- alpha-cristobalite SiO<sub>2</sub> (101) surface carrying 4.9 × 10¹⁴ single silanols/cm², band of the torsion of OH bonded to Si (the lower in wavenumber of 2 such; one mode per cell) at the reacting site after the step O-H* + SiMe3(NEt2) → O-SiMe2(NEt2)* + CH4, A<sub>cell</sub> = 1.6 nm²: rev-vdW-DF2 (remark: such values missed their lab check in r2SCAN+rVV10; the product may have lower forms; less sure, as it couples to atoms that were held) harmonic wavenumber 629 cm-1